DFT results

At the r²SCAN level, Bi$_2$In$_3$ [P$\bar{3}$m1, #164] shows a lowest q = 0 optical phonon frequency ν$_{opt}$ (minus sign if imaginary) of 39.30 1/cm.
According to MS2, Ir$_7$Ru [Fm$\bar{3}$m, #225] has a density of states N(E) averaged over approximately E$_F$ ± 0.2 eV of 0.826 states/eV per atom.
According to r²SCAN, Zn$_3$Rh$_3$Ir$_3$V$_2$Ta [Imm2, #44] has a formation enthalpy of -0.55 eV/atom.
According to MACE-MPA-0 (machine-learned potential), Ga$_3$IrLa [I4mm, #107] has a Hill-averaged shear modulus G$_H$ of 26.44 GPa, a Hill-averaged Young's modulus of 70.98 GPa, an elastic modulus C$_{11}$ of 101.7 GPa, an elastic modulus C$_{12}$ of 39.72 GPa, an elastic modulus C$_{13}$ of 75.63 GPa and an elastic modulus C$_{33}$ of 130.5 GPa.
According to GGA-PBEsol, MoNi2 [Immm] (on the lattice of MoPt2) has a lowest q = 0 optical phonon frequency ν$_{opt}$ (minus sign if imaginary) of 100.2 1/cm.
At the GGA-PBEsol level, LiCoBr4 [I-4] shows a formation enthalpy of -0.77 eV/atom.
At the r²SCAN level, RuTiCN [R$\bar{3}$m, #166] shows a ρ of 7.178 g/cm³, a mean NN distance of 2.081 Å, a cell length a of 3.128 Å, a unit-cell parameter c of 28.66 Å and an average Ru-site bond length (6 nearest neighbors) of 2.203 Å.
At the HSE level, InHg$_2$CuSe$_4$ [I$\bar{4}$, #82] shows a cell volume per atom of 27.0 Å^3/atom.
At the GGA-PBEsol level, CaGeN [P4/nmm, #129] (+3% [001] uniaxial strain, lateral dimensions fixed) shows a density of states N(E) averaged over approximately E$_F$ ± 0.2 eV of 0.178 states/eV per atom, an energy difference ΔE with respect to the unstrained lattice of 10.99 meV per atom and a uniaxial stress σ (positive in tension) of 7.067 GPa.
According to MACE-MPA-0 (machine-learned potential), Zn$_3$BeTe$_2$S$_2$ [C2, #5] has a formation enthalpy of -0.62 eV/atom.
At the MACE-MPA-0 (machine-learned potential) level, Co8SnGe [C2/m] shows a Hill-averaged shear modulus G$_H$ of 46.16 GPa, a Hill-averaged Young's modulus of 123.2 GPa, a Hill-averaged Poisson ratio of 0.335, an aggregate compressional wave velocity V$_P$ of 4.781 km/s, a polycrystalline transverse sound velocity of 2.382 km/s and a θ$_D$ from the mean sound velocity of 333.9 K.
According to MS1, MnSr$_2$O$_3$ [Immm, #71] (-1% [010] uniaxial strain) (remark: doubtful: the cells may be in different spin or electronic states, so their differences needn't come from the stated change) has a largest local magnetic moment (spin contribution) of 2.790 Bohr magnetons.
According to HSE, RuOsMg$_2$O$_8$ [P2, #3] has a formation enthalpy of -1.47 eV/atom.
At the HISS level, GaInCu$_2$S$_4$ [I$\bar{4}$, #82] (at the lattice parameters of Cu$_2$InGaSe$_4$) shows a calculated E$_g$ of 1.71 eV.
At the PET-OMat-S (machine-learned potential) level, Cd$_6$S$_5$Te [Cm, #8] shows a cell volume per atom of 27.7 Å^3/atom.
According to MS0, HfTiSi [I4/mmm] has a cell volume per atom of 17.0 Å^3/atom.
According to r2SCAN+D3(BJ)-ATM, TlCs$_2$PO$_4$ [Imm2, #44] has an average high-frequency dielectric constant of 3.148 and a directionally averaged long-wavelength refractive index of 1.774.
According to HSE, MgTiPtCu [F-43m] (remark: without LO-TO splitting) has a highest Γ-point phonon frequency of 306 1/cm.
At the r²SCAN level, GaScCa [P6$_3$/mmc, #194] shows a formation enthalpy of -0.42 eV/atom.
At the MS-PBEl level, CsNa2Bi [R-3m] shows a formation enthalpy of -0.35 eV/atom.
According to AM05, MgAgKS$_2$ [P2/c, #13] has a formation enthalpy of -0.92 eV/atom.
At the GAM level, antifluorite Rh$_2$As shows a formation enthalpy of -0.37 eV/atom.
According to GGA-PBEsol, SnAg$_2$SrSi [I4mm, #107] has a bulk modulus B of 71 GPa.
At the MACE-MPA-0 (machine-learned potential) level, La$_2$CdSiO$_6$ [R$\bar{3}$, #148] shows a Hill-averaged shear modulus G$_H$ of 39.15 GPa, a Hill-averaged Young's modulus of 107.4 GPa, an elastic modulus C$_{11}$ of 220.5 GPa, an elastic modulus C$_{12}$ of 106.9 GPa, an elastic modulus C$_{13}$ of 87.56 GPa and an elastic modulus C$_{33}$ of 253.3 GPa.
According to WC, Sr5Te2S2Se [C2/m] has a calculated E$_g$ of 1.59 eV.
At the TM level, AlCuIr$_2$ [P4mm, #99] (at the lattice parameters of Ag$_2$CuAl) (remark: doubtful: the cell isn't fully relaxed) shows a density of states N(E) averaged over approximately E$_F$ ± 0.2 eV of 0.896 states/eV per atom and an average Fermi velocity of 3.015 10⁵ m/s.
According to r²SCAN, ordered PbGe$_{0.75}$Sn$_{0.25}$ [Cm, #8] has a calculated E$_g$ of 0.00 eV.
According to HSE, MoLi$_2$NaF$_6$ [R$\bar{3}$, #148] (+1.5% [0001] uniaxial strain) has a lowest q = 0 optical phonon frequency ν$_{opt}$ (minus sign if imaginary) of 102.6 1/cm.
According to SevenNet-l3i5 (machine-learned potential), Co4N [Pm-3m] (remark: without LO-TO splitting) has a highest Γ-point phonon frequency of 459 1/cm.
According to SevenNet-l3i5 (machine-learned potential), CaMnF6 [R-3] (-4.5% uniaxial strain along [0001], other dimensions held) has an energy difference ΔE with respect to the unstrained lattice of 2.766 meV per atom and a uniaxial stress σ (positive in tension) of -1.179 GPa.
At the r²SCAN level, A15 IrV$_3$ ([001]–[110] shear strain: +1.5%) shows a mean NN distance of 2.445 Å, a d$_{min}$(Ir–first shell) of 2.648 Å and a maximum distance from Ir to its first-shell neighbors of 2.670 Å.
At the GGA-PBEsol level, BiSb$_3$O$_8$ [C2, #5] shows a formation enthalpy of -1.43 eV/atom.